ScGeBiTe4, sheet, +1.5% biaxial strain in its plane
functional: DFT (LDA)
remark: doubtful
ionisation energy: 5.95 eV

C3NH5Br, sheet
functional: HSEsol
ionisation energy: 7.42 eV

GeSbGaTe4, free-standing 2D crystal
functional: r2SCAN+rVV10
remark: doubtful
ionisation energy: 4.67 eV

ZnCl2, sheet, -0.75% biaxial strain in its plane
functional: PBEsol+U
ionisation energy: 7.78 eV

indium(III) iodide, free-standing 2D crystal
functional: WC
ionisation energy: 6.42 eV

MoSnS4, free-standing 2D crystal
functional: DFT (LDA)
ionisation energy: 6.10 eV

AmOBr, sheet, +1.5% biaxial strain in its plane
functional: PBEsol+U
ionisation energy: 6.58 eV

ordered In0.5Ga0.5S0.5Se0.5, free-standing 2D crystal, +1.5% in-plane biaxial strain
functional: HSE06@PBE
ionisation energy: 5.87 eV

thallium(I) fluoride, free-standing 2D crystal
functional: DFT (r2SCAN)
ionisation energy: 6.10 eV

ordered As2S1.5Te1.5, free-standing 2D crystal, -1.5% in-plane biaxial strain
functional: DFT-PBEsol
remark: doubtful
ionisation energy: 5.77 eV

CrCoS2Br2, free-standing 2D crystal, uniaxially strained by +2% along a shortest lattice vector
functional: DFT-PBEsol
ionisation energy: 5.63 eV

tungsten disulfide, free-standing 2D crystal, +1% in-plane biaxial strain
functional: WC
ionisation energy: 5.66 eV

Sb2S3, sheet
functional: DFT (r2SCAN)
ionisation energy: 5.75 eV

ordered GeSe0.5Te0.5, free-standing 2D crystal
functional: rMS-RPBEl
remark: doubtful
ionisation energy: 3.95 eV

SnZnSe2, sheet, +3.6% biaxial strain in its plane
functional: HSE06@PBE
remark: doubtful
ionisation energy: 5.91 eV

Sn5CdO6, free-standing 2D crystal
functional: DFT (LDA)
remark: doubtful
ionisation energy: 4.83 eV

ordered MoSSe0.5Te0.5, free-standing 2D crystal, +1.6% in-plane biaxial strain
functional: MGGAC
remark: doubtful
ionisation energy: 6.13 eV

ordered SnSe0.5Te0.5, free-standing 2D crystal, -2.4% in-plane biaxial strain
functional: DFT (r2SCAN)
ionisation energy: 3.81 eV

ordered GaTe0.25Se0.25S0.5, free-standing 2D crystal, uniaxially strained by -0.75% along a shortest lattice vector
functional: MS2
remark: doubtful
ionisation energy: 5.56 eV

hafnium disulfide, free-standing 2D crystal
functional: DFT (r2SCAN)
ionisation energy: 6.73 eV

zirconium dioxide, free-standing 2D crystal
functional: hybrid DFT (HSE06)
ionisation energy: 8.89 eV

WMo2S6, sheet
functional: DFT (r2SCAN)
ionisation energy: 6.05 eV

ordered ZrS1.5Se0.5, free-standing 2D crystal
functional: DFT (LDA)
ionisation energy: 6.29 eV

Hg6TeS3Se2, free-standing 2D crystal, +1.6% in-plane biaxial strain
functional: DFT (r2SCAN)
remark: doubtful
ionisation energy: 5.58 eV